DFT results

We ran harmonic transition-state theory on rev-vdW-DF2 on the splitting of surface-bound HCOOH into surface-bound COOH and one H adatom on Ru(10-15) with C6H5C2H5 preadsorbed at an areal density of 1.8 nm⁻² (1.69 nm² cell, PhEt: ethylbenzene) (remark: this method missed its lab check on clean surfaces' barriers; the saddle is mainly another motion than the bond's breaking) and found that its log10 of the reverse rate constant in s⁻¹ at 300 °C, per site at unit coverages is 5.5.

We ran harmonic transition-state theory on RPBE//rev-vdW-DF2 on the reaction Rh(cod)(Cp)* → Rh(cyclo[CCHCHCHCH])(cod)* + H* on Rh(100) (cod: 1,5-cyclooctadiene) (remark: an adsorbate's ring lies on the surface, and has nearly left its metal) and found that its log10 of the reverse rate constant in s⁻¹ at 300 °C, per site at unit coverages is -4.4.

We ran harmonic transition-state theory on r2SCAN+rVV10//rev-vdW-DF2 on cyclo[CH(SiCl)CHCHCHCH]* → cyclo[CH(Si)CHCHCHCH]* + Cl* on the Ni/Si-terminated NiSi(010) surface (axes b < a < c) (remark: the same calculation in rev-vdW-DF2 missed its lab check on barriers) and found that its log10 of the reverse rate constant in s⁻¹ at 300 °C, per site at unit coverages is 8.3.